DFT results

DFT-r2SCAN run on C₂NTi₆ in P4₂/mnm finished: clean-limit λL (r2SCAN, SOC-corrected where applicable) = 62 nm, clean-limit coherence length (r2SCAN, with any SOC correction) = 1131 nm, λ⟨ω²⟩ (r2SCAN, with any SOC correction) = 588 meV², r2SCAN logarithmically averaged phonon energy ħω_log, with the spin-orbit coupling correction if any = 32.4 meV